formula; space group; case; theory; result
monoclinic zirconium dioxide; -; defect pair of a fluorine substitutional on oxygen and a niobium substitutional on zirconium, charge +1, spin 1/2, on the O site with 3 Zr at a mean 2.09 Å, about C1 symmetry, nucleus: O with 1 Nb at 2.08 Å and 3 Zr at 2.19 to 2.29 Å, 2.08 Å from the atom with the most spin; PBEsol on HSE06 geometries; "¹⁷O Fermi contact term 2.83 MHz; anisotropic part b of the ¹⁷O hyperfine interaction (A∥ = a_iso + 2b) -4.04 MHz; ¹⁷O quadrupolar coupling constant CQ -1.60 MHz; Voronoi spin population of the atom 0.033 electrons"
monoclinic hafnia; No. 14; defect pair of an yttrium substitutional on hafnium and a copper interstitial defect, charge +1, spin 1/2, about C1 symmetry, nucleus: O with 1 Cu at 1.90 Å, 2 Hf at 2.13 to 2.14 Å and 1 Y at 2.30 Å, 1.9 Å from the atom with the most spin; PBEsol on HSE06 geometries; "¹⁷O Fermi contact term -24.6 MHz; anisotropic part b of the ¹⁷O hyperfine interaction (A∥ = a_iso + 2b) -18.6 MHz; Voronoi spin population of the atom 0.112 electrons"
alpha-Al2O3; R-3c; Rh on Al's site, charge +1, spin 1/2, about C1 symmetry, nucleus: O with 3 Al at 1.86 to 2.01 Å and 1 Rh at 1.94 Å, 1.94 Å from the atom with the most spin; DD-PBE0 on HSE06 geometries; "¹⁷O Fermi contact term -7.83 MHz; anisotropic part b of the ¹⁷O hyperfine interaction (A∥ = a_iso + 2b) -11.5 MHz; ¹⁷O quadrupolar coupling constant CQ -5.00 MHz; Voronoi spin population of the atom 0.056 electrons"